| formula | space group | case | method | remark | highest optical phonon frequency at Γ [cm⁻¹] |
|---|---|---|---|---|---|
| orthorhombic Mo<sub>3</sub>Cr | Immm, #71 | (001) plane strained biaxially by +2% | PBEsol | without LO-TO splitting | 285 |
| trigonal Al<sub>2</sub>AsSb | P3m1, #156 | - | PET-OMAD-S (machine-learned potential) | without LO-TO splitting | 344 |
| tetragonal SrCd<sub>2</sub>PtPb | I4mm, #107 | - | HSE06 | without LO-TO splitting | 140 |
| tetragonal Na<sub>2</sub>LiInI<sub>4</sub> | I4/mmm, #139 | - | HSE06 | without LO-TO splitting | 249 |
| CaHOBr | P63mc | - | r²SCAN | without LO-TO splitting | 3727 |
| KInS2 | I-4m2 | - | PET-OMAD-S (machine-learned potential) | without LO-TO splitting | 297 |
| orthorhombic Pb<sub>4</sub>GeSn<sub>3</sub> | Amm2, #38 | - | HSE06 | without LO-TO splitting | 195 |
| triclinic Li<sub>2</sub>Sr<sub>2</sub>BrCl<sub>5</sub> | P1, #1 | - | MACE-MPA-0 (machine-learned potential) | without LO-TO splitting | 296 |
| monoclinic Ba<sub>3</sub>SrC<sub>8</sub> | C2, #5 | +3.6% [100]/[010] shear strain | PET-OMAD-S+D3(BJ) (machine-learned potential) | without LO-TO splitting | 1870 |
| HfPdCuGa2 | I-4m2 | - | PBEsol | without LO-TO splitting | 299 |
| orthorhombic Li<sub>5</sub>NBr<sub>2</sub> | Immm, #71 | - | LDA | without LO-TO splitting | 697 |
| tetragonal SrTa<sub>2</sub>Si<sub>2</sub>C | P4/mmm, #123 | - | HSE06 | without LO-TO splitting | 666 |
| orthorhombic CsHO | Cmc2<sub>1</sub>, #36 | (001) plane strained biaxially by +3% | HSE06 | without LO-TO splitting | 3784 |
| rhombohedral InAl<sub>4</sub>N<sub>5</sub> | R-3m, #166 | - | r²SCAN | without LO-TO splitting | 817 |
| tetragonal Ti<sub>3</sub>Pt<sub>2</sub>Al | P4/mmm, #123 | - | r²SCAN | without LO-TO splitting | 327 |
| orthorhombic Au<sub>4</sub>SnIn | Cmmm, #65 | - | PBEsol | without LO-TO splitting | 150 |